Computed values

Formula, Space group, Case, Method, Remark, Isotropic part of the ³⁵Cl hyperfine interaction [MHz], A_aniso(³⁵Cl) (A∥ = A_iso + 2A_aniso) [MHz]
4H-SiC, P63mc, "Cl on C's site next to N on C's site, 4H polytype, charge +1, spin 1/2, on the hexagonal site of C and the hexagonal site of C, about C1 symmetry, nucleus: Cl with 3 Si at 2.21 to 2.43 Å, part of the defect, 2.43 Å from the atom with the most spin", PBEsol on HSE06 geometries, the isotropic part lacks core polarization; in a test radical the isotropic part was over 25% off the all-electron value, 53.2, 1.88
corundum (aluminum oxide), -, "substitutional Cl on the O site complexed with substitutional Hf on the Al site, charge +1, spin 1/2, about C1 symmetry, nucleus: Cl with 3 Al at 2.13 to 2.27 Å and 1 Hf at 2.37 Å, part of the defect, 2.37 Å from the atom with the most spin", hybrid DFT (HSE06), the isotropic part lacks core polarization; in a test radical the isotropic part was over 25% off the all-electron value, -1.00, 1.37
baddeleyite (zirconium dioxide), -, "substitutional Cl on the O site complexed with substitutional Sc on the Zr site, charge +1, spin 1/2, on the O site with 3 Zr at a mean 2.09 Å, about C1 symmetry, nucleus: Cl with 3 O at 2.40 to 2.73 Å, 1 Sc at 2.41 Å and 3 Zr at 2.54 to 3.09 Å, part of the defect, 2.4 Å from the atom with the most spin", PBEsol on HSE06 geometries, this charge is never the stable one; the isotropic part lacks core polarization; in a test radical the isotropic part was over 25% off the all-electron value, 53.5, 28.8